Simulation summary

Q: What does rev-vdW-DF2 give for SiH3CH3 adsorbed on Sc/Si-terminated ScSi(010) (axes c < a < b)?
A: The smallest bond length between Si of the adsorbate and Sc of the surface is 2.86 Å, the smallest bond length between H of the adsorbate and Sc of the surface is 1.95 Å, the adsorbate C–H bond length is 1.10 Å, the adsorbate C–Si bond length is 1.90 Å and the longest Si-H bond length in the adsorbate is 1.66 Å.